Within AK13, CsNa2NbSe4 (I-42m) is found to have an average electron effective mass of 1.65 mₑ.

cubic SrSnO3 (Pm-3m) (biaxially strained by +1.5% in the (111) plane) was studied in HSE03, where its average electron effective mass equals 0.22 mₑ.

ZnCdHg4Se2Te4 (C2) was studied in r2SCAN, where its average electron effective mass equals 0.36 mₑ.

Ga4TeSe3 (Cm) was studied in r²SCAN+D3(BJ), where its average electron effective mass equals 0.18 mₑ.

Within optB86b-vdW+U, La2NiCdO6 (R3) (R3 configuration, 43% heteroatomic pairs) is found to have an average electron effective mass of 1.29 mₑ.

C6H18BGaO (P21/c) (at 2 GPa) was studied in optB88-vdW, where its average electron effective mass equals 0.97 mₑ.

Li2MgCdF6 (P4/mmm) was studied in rev-vdW-DF2, where its average electron effective mass equals 0.58 mₑ.

InGaAl5P7 (R3m) (+2% equibiaxial strain in (0001), other strain components zero) was studied in r²SCAN+rVV10, where its average electron effective mass equals 0.35 mₑ.

Within revTPSS, Ba2HfOS3 (Immm) is found to have an average electron effective mass of 0.59 mₑ.

KAlTe2 (P4_2/m) (biaxially strained by +1.5% in the (001) plane) was studied in SOGGA, where its average electron effective mass equals 0.70 mₑ.

Within TASK, Cs4Mg2Cd2Sb3As (Fmm2) (under 1.5 GPa) is found to have an average electron effective mass of 0.25 mₑ.

15R-SiC (R3m) was studied in r2SCAN, where its average electron effective mass equals 0.35 mₑ. Measurements on it find an electron mass of 1 m_e (15R).

Within WC, Sr2Ca2Sb2Se (I4/mmm) (on the lattice of Ba2Ca2Sb2Se) is found to have an average electron effective mass of 0.10 mₑ.

Within PBEsol, Al4SnSiSe2 (I-4) (remark: doubtful) is found to have an average electron effective mass of 0.34 mₑ.

Within r2SCAN, Sr2Cu2MgO2Se2 (I4/mmm) is found to have an average electron effective mass of 0.22 mₑ.

CuBr (P6_3mc) (under 3 GPa) was studied in GLLB-SC, where its average electron effective mass equals 0.20 mₑ. In the lab, CuBr (F-43m) at ambient pressure shows an electron mass of 0.28 m_e (from exciton shifts and reduced mass 0.23, exciton band shift ratio).

Within r²SCAN+rVV10+SOC, SnPbCd2Br4I4 (P-1) (+2.25% equibiaxial strain in (100), other strain components zero) is found to have an average electron effective mass of 0.65 mₑ.

C6H4N2O (P2_1/c) (under 2 GPa) was studied in HSE06+D3 (remark: doubtful: the result may have an error that comes from the set-up or the analysis), where its average electron effective mass equals 7.15 mₑ.

Within r2SCAN, In3Al2P5 (R3m) (-3% equibiaxial strain in (11-20), other strain components zero) is found to have an average electron effective mass of 0.39 mₑ.

C5N4 (R3c) (under 1 GPa) was studied in PBEsol+D3(BJ), where its average electron effective mass equals 1.84 mₑ.

Within vdW-DF-C09, Li2SnTe3 (Imm2) is found to have an average electron effective mass of 0.25 mₑ.

Within HSE06, HfZrO4 (Cmmm) (+2.25% shear strain between [100] and [001]) (remark: doubtful) is found to have an average electron effective mass of 0.83 mₑ.

C6H5FN2O2 (P2_1/c) was studied in r²SCAN+D3(BJ) (remark: doubtful), where its average electron effective mass equals 3.05 mₑ.

K2MgC2O6 (R-3m) was studied in r2SCAN, where its average electron effective mass equals 1.13 mₑ.